Computed values

At the GGA-PBEsol level, the band of the rock of CH3 bonded to N (the 2nd highest in wavenumber of 4 such; one mode per cell) at the reacting site after the step Hf-O-H* + SiH(NMe2)3 → Hf-O-SiH(NMe2)2* + HNMe2 (earlier: HfCl4 binds at O-H and loses Cl as HCl, then H2O replaces the grafted group's Cl with OH, releasing HCl (three times)) on α-cristobalite SiO2(101) surface with 4.9 single silanol groups per nm² (cell area 1.6 nm²) (remark: such values missed their lab check in r2SCAN+rVV10; the product may have lower forms) shows a harmonic frequency of 1220 cm-1.